DFT results

transition-state theory on r2SCAN-D4//PBE0-D3(BJ) with Lindemann falloff gives the gas-phase reaction Al(N(CH3)2)2(EtCp) → Al(cyclo[C(CHCH3)CHCHCHCH])(N(CH3)2) + HN(CH3)2 (remark: the same calculation in ωB97M-V missed its lab check on main-group rates; the saddle lies below the separated products) a log10 of the upper limit to the rate constant in s⁻¹ at 300 °C in 100 Pa of N2 of -1.4.
a collision-limit estimate on r2SCAN-D4//PBE0-D3(BJ) with Lindemann falloff predicts that the gas-phase reaction MoCp(CO)2(NO) → MoCp(CO)(NO) + CO (remark: not checked against measurements; a ground state's spin is unsure) has a log10 of the upper limit to the rate constant in s⁻¹ at 300 °C in 100 Pa of N2 of -3.5.
a collision-limit estimate on r2SCAN-D4//PBE0-D3(BJ) with Lindemann falloff predicts that the gas-phase reaction cyclo[CH2CHCHCH2CHCHCHCH] → cyclo[CH2CHCHCHCHCHCHCH] + H (remark: not checked against measurements) has a log10 of the upper limit to the rate constant in s⁻¹ at 300 °C in 100 Pa of N2 of -8.1.
a collision-limit estimate on CCSD(T)//PBE0-D3(BJ) with Lindemann falloff predicts that the gas-phase reaction CH2F2 → CH2F + F (remark: not checked against measurements) has a log10 of the upper limit to the rate constant in s⁻¹ at 300 °C in 100 Pa of N2 of -30.7.
a collision-limit estimate on ωB97M-V//PBE0-D3(BJ) with Lindemann falloff gives the gas-phase reaction Al(N(CH3)2)2(MeCp) → Al(N(CH3)2)(CH3N)(MeCp) + CH3 (remark: not checked against measurements) a log10 of the upper limit to the rate constant in s⁻¹ at 300 °C in 100 Pa of N2 of -12.0.
a collision-limit estimate on PBE0-D3(BJ) with Lindemann falloff gives the gas-phase reaction Zr(CH3)2Cp2 → Zr(CH3)Cp2 + CH3 (remark: not checked against measurements) a log10 of the upper limit to the rate constant in s⁻¹ at 300 °C in 100 Pa of N2 of -4.1.
a collision-limit estimate on PBE0-D3(BJ) with Lindemann falloff predicts that the gas-phase reaction PtF2 → PtF + F (remark: not checked against measurements; spin-orbit coupling is treated only roughly) has a log10 of the upper limit to the rate constant in s⁻¹ at 300 °C in 100 Pa of N2 of -27.6.
a collision-limit estimate on CCSD(T)//PBE0-D3(BJ) with Lindemann falloff predicts that the gas-phase reaction CF3CHO → CF3CO + H (remark: not checked against measurements) has a log10 of the upper limit to the rate constant in s⁻¹ at 300 °C in 100 Pa of N2 of -18.3.
a collision-limit estimate on r2SCAN-D4//PBE0-D3(BJ) with Lindemann falloff gives the gas-phase reaction AlH2(MeCp) → AlH(MeCp) + H (remark: not checked against measurements) a log10 of the upper limit to the rate constant in s⁻¹ at 300 °C in 100 Pa of N2 of -12.3.
a collision-limit estimate on CCSD(T)//PBE0-D3(BJ) with Lindemann falloff predicts that the gas-phase reaction SiCl3OCH(CH3)2 → SiCl3OCHCH3 + CH3 (remark: not checked against measurements) has a log10 of the upper limit to the rate constant in s⁻¹ at 300 °C in 100 Pa of N2 of -14.1.
transition-state theory on PBE0-D3(BJ) with Lindemann falloff predicts that the gas-phase reaction Al(iPr-amd)I2 → Al(CH3)I2 + CH3CH(CH3)NC(CH3)NCHCH3 (iPr-amd: N,N'-diisopropylacetamidinate) (remark: the same calculation in ωB97M-V missed its lab check on main-group rates; the saddle lies below the separated products; a bond opens before this saddle, over an unknown barrier) has a log10 of the upper limit to the rate constant in s⁻¹ at 300 °C in 100 Pa of N2 of -11.0.
a collision-limit estimate on ωB97M-V//PBE0-D3(BJ) with Lindemann falloff gives the gas-phase reaction MoOCl → MoO + Cl (remark: not checked against measurements) a log10 of the upper limit to the rate constant in s⁻¹ at 300 °C in 100 Pa of N2 of -32.3.
a collision-limit estimate on r2SCAN-D4//PBE0-D3(BJ) with Lindemann falloff gives the gas-phase reaction AlH2(acac) → AlH2 + acac (acac: acetylacetonate) (remark: not checked against measurements) a log10 of the upper limit to the rate constant in s⁻¹ at 300 °C in 100 Pa of N2 of -30.9.
a collision-limit estimate on PBE0-D3(BJ) with Lindemann falloff predicts that the gas-phase reaction HfCpCl3 → HfCl3 + Cp (remark: not checked against measurements) has a log10 of the upper limit to the rate constant in s⁻¹ at 300 °C in 100 Pa of N2 of -17.9.
a collision-limit estimate on r2SCAN-D4//PBE0-D3(BJ) with Lindemann falloff predicts that the gas-phase reaction HfCl4 → HfCl3 + Cl (remark: not checked against measurements) has a log10 of the upper limit to the rate constant in s⁻¹ at 300 °C in 100 Pa of N2 of -28.9.
a collision-limit estimate on r2SCAN-D4//PBE0-D3(BJ) with Lindemann falloff predicts that the gas-phase reaction HfI4 → HfI3 + I (remark: not checked against measurements) has a log10 of the upper limit to the rate constant in s⁻¹ at 300 °C in 100 Pa of N2 of -15.2.
a collision-limit estimate on r2SCAN-D4//PBE0-D3(BJ) with Lindemann falloff gives the gas-phase reaction CH2CCHC(CH2)OH → CH2C(OH)CHCCH + H (remark: not checked against measurements) a log10 of the upper limit to the rate constant in s⁻¹ at 300 °C in 100 Pa of N2 of -13.3.
a collision-limit estimate on r2SCAN-D4//PBE0-D3(BJ) with Lindemann falloff predicts that the gas-phase reaction Al(C2H5)2(CH3O) → Al(C2H5)(CH3O) + C2H5 (remark: not checked against measurements) has a log10 of the upper limit to the rate constant in s⁻¹ at 300 °C in 100 Pa of N2 of -6.2.
a collision-limit estimate on r2SCAN-D4//PBE0-D3(BJ) with Lindemann falloff gives the gas-phase reaction cyclo[C(C(CH2)(CH3))CHCHC(CH3)CHCH] → cyclo[C(C(CH2)(CH3))CHCHC(CH2)CHCH] + H (remark: not checked against measurements) a log10 of the upper limit to the rate constant in s⁻¹ at 300 °C in 100 Pa of N2 of -15.4.
a collision-limit estimate on ωB97M(2)//PBE0-D3(BJ) with Lindemann falloff gives the gas-phase reaction WO2Br2 → WOBr2 + O (remark: not checked against measurements; a ground state's spin is unsure) a log10 of the upper limit to the rate constant in s⁻¹ at 300 °C in 100 Pa of N2 of -44.9.
a collision-limit estimate on CCSD(T)//PBE0-D3(BJ) with Lindemann falloff gives the gas-phase reaction WF3 → WF2 + F (remark: not checked against measurements; spin-orbit coupling is treated only roughly; a ground state's spin is unsure) a log10 of the upper limit to the rate constant in s⁻¹ at 300 °C in 100 Pa of N2 of -33.2.
a collision-limit estimate on CCSD(T)//PBE0-D3(BJ) with Lindemann falloff gives the gas-phase reaction MoOBr4 → MoOBr3 + Br (remark: not checked against measurements) a log10 of the upper limit to the rate constant in s⁻¹ at 300 °C in 100 Pa of N2 of 2.7.
a collision-limit estimate on ωB97M(2)//PBE0-D3(BJ) with Lindemann falloff predicts that the gas-phase reaction cyclo[C(CH2CH3)(SiH3)CHCHCHCH] → EtCp + SiH3 (remark: not checked against measurements) has a log10 of the upper limit to the rate constant in s⁻¹ at 300 °C in 100 Pa of N2 of -7.0.
a collision-limit estimate on r2SCAN-D4//PBE0-D3(BJ) with Lindemann falloff predicts that the gas-phase reaction CH3C(CH3)C(CH3)CH3 → CH3C(CH3)CCH3 + CH3 (remark: not checked against measurements) has a log10 of the upper limit to the rate constant in s⁻¹ at 300 °C in 100 Pa of N2 of -13.8.